First-principles data

## ZrTe2 (P-3m1), Br substituting for Te, under -0.75% of biaxial strain in the (0001) plane, 12.5% Br
PBE+D3(BJ) results
cell length a: 3.846 Å
unit cell dimension c: 6.597 Å
average nearest-neighbor distance at the 3-coordinate dopant site: 2.796 Å
relative variation of the volume per atom: 0.481 %

## CGeSi6 (Cm, no. 8)
PBE results
cell length a: 12.29 Å
b lattice parameter: 3.722 Å
unit cell dimension c: 6.449 Å
mass per unit volume: 2.895 g/cc
mean nearest-neighbor separation: 2.155 Å
conventional unit-cell parameter β: 100.0 °